We ran r2SCAN+rVV10 on HNMe2 adsorbed on bare wurtzite ZnO(10-10) (coverage 0.75 per nm², intact) and found that its sum of the net atomic Bader charges over the adsorbate is 0.12 e and its vacuum level shift ΔE_vac due to adsorption is -0.70 eV. When H2 adsorbed on the silicon-terminated (112) face of tetragonal MoSi2 already covered with 16.9 fluorine atoms per square nanometer (periodic surface cell of 1.24 square nanometres) is calculated with rev-vdW-DF2 (remark: the surface itself rearranges; may include a further rebuilding of the surface), the Bader net charge Q_ads is 0.01 e, the change in surface work function after adsorption is -0.02 eV and the upper end of the adsorbate's harmonic vibrational spectrum is 4282 1/cm. When atomic N adsorbed on Ir(111), with a quarter layer of O in fcc hollows (2×2) (adsorbate density 0.98 nm^-2) is calculated with r2SCAN+rVV10, the sum of the net atomic Bader charges over the adsorbate is -0.72 e, the Φ(with adsorbate) − Φ(without adsorbate) is 0.15 eV and the absolute Hirshfeld spin moment of the adsorbate is 0.00 μ_B. When SiF4 on a (2×2)-O overlayer at hcp hollows on Ru(0001), θ_O = 1/4 ML (molecularly adsorbed at 0.99 per nm²) is calculated with r2SCAN+rVV10, the sum of the net atomic Bader charges over the adsorbate is -0.03 e and the Φ(with adsorbate) − Φ(without adsorbate) is -0.23 eV. When Ru(dmbd) adsorbed on Ru/Si-terminated CsCl-type RuSi(110) (dmbd: 2,3-dimethylbutadiene) is calculated with rev-vdW-DF2, the Bader net charge Q_ads is -0.28 e, the work function shift on adsorption at 1 adsorbate per 0.97 nm² is -0.88 eV and the upper end of the adsorbate's harmonic vibrational spectrum is 3107 1/cm. When SiMe3(NHSiMe3) adsorbed on Si(100)-(2×1), with one Cl on each dimer atom (molecularly adsorbed at 0.85 per nm²) is calculated with r2SCAN+rVV10, the sum of the net atomic Bader charges over the adsorbate is 0.02 e and the vacuum level shift ΔE_vac due to adsorption is 0.05 eV. When adsorbed NH2 on Mo(110) with preadsorbed NH at 12.5 per nm² (periodic surface cell of 1.12 square nanometres) is calculated with rev-vdW-DF2, the Bader net charge Q_ads is -0.49 e, the change in surface work function after adsorption is -0.08 eV and the upper end of the adsorbate's harmonic vibrational spectrum is 3393 1/cm. We ran r2SCAN+rVV10 on O3 adsorbed on bare InP(110) (coverage 0.68 per nm², intact) (remark: at best metastable, as a reacted form is lower in r2SCAN+rVV10) and found that its sum of the net atomic Bader charges over the adsorbate is -0.80 e, its vacuum level shift ΔE_vac due to adsorption is 0.17 eV and its absolute Hirshfeld spin moment of the adsorbate is 0.84 μ_B. We ran r2SCAN+rVV10 on iPrCpH adsorbed on bare Cu(111) (molecularly adsorbed at 1.14 per nm²) and found that its sum of the net atomic Bader charges over the adsorbate is -0.05 e and its Φ(with adsorbate) − Φ(without adsorbate) is -1.27 eV. When HBr on the Si0.5Ge0.5(100) surface bearing OH on Si and H on Ge of every dimer in the alternate-side configuration (molecularly adsorbed at 0.82 per nm²) is calculated with r2SCAN+rVV10 (remark: one random arrangement of the alloy), the sum of the net atomic Bader charges over the adsorbate is -0.03 e and the vacuum level shift ΔE_vac due to adsorption is 0.34 eV. We ran rev-vdW-DF2 on Ti(N(CH3)2)2(CH3)Cl adsorbed on Al-terminated γ-TiAl(110) and found that its Bader net charge Q_ads is -1.74 e, its work function shift on adsorption at 1 adsorbate per 1.37 nm² is -0.48 eV and its upper end of the adsorbate's harmonic vibrational spectrum is 3056 1/cm. When atomic Cl adsorbed on AlN(10-10), with one F on each top Al and one H on each top N (adsorbate density 1.08 nm^-2) is calculated with r2SCAN+rVV10, the sum of the net atomic Bader charges over the adsorbate is 0.01 e, the vacuum level shift ΔE_vac due to adsorption is -0.11 eV and the absolute Hirshfeld spin moment of the adsorbate is 0.96 μ_B. We ran r2SCAN+rVV10 on RuO4 on alpha-cristobalite SiO2(101) bearing 4.9 surface Si-CH3 groups per nm² (molecularly adsorbed at 0.61 per nm²) (remark: at best metastable, as a reacted form is lower in r2SCAN+rVV10) and found that its sum of the net atomic Bader charges over the adsorbate is -0.04 e and its vacuum level shift ΔE_vac due to adsorption is 0.07 eV. When W(NtBu)2(NMe2)2 adsorbed on bare Ge(100), with buckled dimers (p(2×2)) (coverage 0.39 per nm², intact) is calculated with r2SCAN+rVV10, the sum of the net atomic Bader charges over the adsorbate is 0.10 e and the vacuum level shift ΔE_vac due to adsorption is -1.03 eV. We ran rev-vdW-DF2 on CH3N(CH2)CH2 adsorbed on Al/Rh-terminated RhAl(110) and found that its Bader net charge Q_ads is -0.62 e, its work function shift on adsorption at 1 adsorbate per 1.01 nm² is -0.75 eV and its upper end of the adsorbate's harmonic vibrational spectrum is 3021 1/cm. When H2O on 1 ML H-capped 4H-SiC(000-1) (one H atop each top C) (molecularly adsorbed at 1.02 per nm²) is calculated with r2SCAN+rVV10, the sum of the net atomic Bader charges over the adsorbate is -0.02 e and the vacuum level shift ΔE_vac due to adsorption is 0.24 eV. When atomic Cl adsorbed on Si-terminated C54-TiSi2(111) precovered with 4.4 CH3CH(CH3)O per nm² (periodic surface cell of 1.36 square nanometres) is calculated with rev-vdW-DF2 (remark: the surface itself rearranges; the layer has a lower arrangement that the search missed; the search may have missed a lower arrangement of the layer), the Bader net charge Q_ads is -0.74 e, the change in surface work function after adsorption is 0.25 eV and the upper end of the adsorbate's harmonic vibrational spectrum is 245 1/cm. We ran rev-vdW-DF2 on Co(iPr-dad) adsorbed on Si-terminated CoSi2(111) (iPr-dad: 1,4-diisopropyl-1,4-diazabutadiene) and found that its Bader net charge Q_ads is -1.14 e, its work function shift on adsorption at 1 adsorbate per 1.49 nm² is -0.93 eV and its upper end of the adsorbate's harmonic vibrational spectrum is 3081 1/cm. When CH3CH adsorbed at the (011) face of PtSi with Si termination (axis convention b < a < c) is calculated with rev-vdW-DF2, the Bader net charge Q_ads is -0.72 e, the work function shift on adsorption at 1 adsorbate per 1.58 nm² is -0.22 eV and the upper end of the adsorbate's harmonic vibrational spectrum is 3009 1/cm. We ran r2SCAN+rVV10 on GaEt3 adsorbed on bare TiN(111), ending in Ti (molecularly adsorbed at 1.08 per nm²) (remark: the slab's magnetism is unchecked; the slab's magnetism is probably much exaggerated; at best metastable, as a reacted form is lower in r2SCAN+rVV10) and found that its sum of the net atomic Bader charges over the adsorbate is -1.26 e, its Φ(with adsorbate) − Φ(without adsorbate) is -0.87 eV and its absolute Hirshfeld spin moment of the adsorbate is 0.61 μ_B. When 2,2,6,6-tetramethyl-3,5-heptanedione (enol) adsorbed on β-Si3N4(0001) with 6.0 F and 6.0 NH per nm² (molecularly adsorbed at 0.67 per nm²) is calculated with r2SCAN+rVV10, the sum of the net atomic Bader charges over the adsorbate is 0.03 e and the vacuum level shift ΔE_vac due to adsorption is -0.59 eV. When Ta(HF)NF3 on N-terminated ε-TaN(10-11) is calculated with rev-vdW-DF2 (remark: some starts fell apart, so it may be short-lived), the Bader net charge Q_ads is -0.84 e, the work function shift on adsorption at 1 adsorbate per 1.12 nm² is 0.15 eV and the upper end of the adsorbate's harmonic vibrational spectrum is 3653 1/cm. We ran r2SCAN+rVV10 on SiH2I2 on substrate-free graphene (molecularly adsorbed at 0.77 per nm²) and found that its sum of the net atomic Bader charges over the adsorbate is 0.02 e and its Φ(with adsorbate) − Φ(without adsorbate) is 0.03 eV. We ran rev-vdW-DF2 on CHCHCHCHCHCHCHC adsorbed on Al-terminated θ-CuAl2(001) and found that its Bader net charge Q_ads is -4.53 e, its work function shift on adsorption at 1 adsorbate per 1.46 nm² is 0.14 eV and its upper end of the adsorbate's harmonic vibrational spectrum is 3014 1/cm.